Calculated properties

a-GeS2, one H2O molecule; rev-vdW-DF2 on r2SCAN+rVV10 geometries (remark: not checked against measurements; a learned potential made the glass); E(host + gas) − E(host) − E(free gas) at the most stable site (median of 5 cells): -0.51 eV